First-principles data

Within r2SCAN, tetragonal MoTi<sub>3</sub> (I4/mmm) (remark: doubtful: the average over energy may be far from the value at the Fermi level itself, and can even change the other way) is found to have a density of states within about 0.2 eV of the Fermi level of 1.331 states/eV per atom.
orthorhombic Ni<sub>2</sub>CoMoSi<sub>5</sub> (Imm2) was studied in SCAN, where its density of states within about 0.2 eV of the Fermi level equals 0.494 states/eV per atom.
orthorhombic MoZr<sub>2</sub>Ge<sub>6</sub> (C222) was studied in HSE06, where its density of states within about 0.2 eV of the Fermi level equals 0.215 states/eV per atom.
Within r2SCAN, B2 FeCo (Pm-3m) (uniaxial strain ∥ [001]: +0.8%) is found to have a density of states within about 0.2 eV of the Fermi level of 0.339 states/eV per atom, a mean Fermi velocity of 6.695 10⁵ m/s, a spin polarisation near the Fermi level of -24.33 %, a largest spin moment on one atom of 3.099 μB, an orbital moment of the most magnetic element of 0.045 μB and an energy relative to the unstrained cell of 0.431 meV/atom. Experiment gives unstrained FeCo (Pm-3m) an ordered moment of 2.9 μB (for Fe, ordered alloy, neutron diffraction and magnetometer).
rhombohedral Cr<sub>2</sub>Ti<sub>2</sub>C<sub>3</sub>N (R-3m) was studied in r2SCAN, where its density of states within about 0.2 eV of the Fermi level equals 0.441 states/eV per atom.
trigonal AlPtLaO<sub>6</sub> (P312) (-3% isotropic strain within the (10-10) plane) was studied in r2SCAN+rVV10, where its density of states within about 0.2 eV of the Fermi level equals 0.854 states/eV per atom.
Within r2SCAN, cubic ordered Nb<sub>3</sub>Al<sub>0.5</sub>Ga<sub>0.5</sub> (Pm-3) is found to have a density of states within about 0.2 eV of the Fermi level of 1.326 states/eV per atom.
hexagonal Pt<sub>2</sub>Si<sub>3</sub> (P6<sub>3</sub>/mmc) (pressure: 8 GPa) was studied in AM05, where its density of states within about 0.2 eV of the Fermi level equals 0.262 states/eV per atom.